Crystal  Theory  Remark  E_ad, free-atom reference (negative for exothermic adsorption) [eV]
adsorbed Cu monomer on a pseudomorphic Pt double layer on Ru(0001)  RPBE  the same calculation in r2SCAN+rVV10 missed its lab check on metal adatoms; the added element's arrangement is assumed  -2.679
one Al adatom on strained Cu(111) (ε_xx = ε_yy = +1.5%)  r2SCAN+rVV10  this method missed its lab check on metal adatoms  -3.361
lone Ta ad-atom on W(110)  DFT (PBEsol)  the same calculation in r2SCAN+rVV10 missed its lab check on metal adatoms  -8.028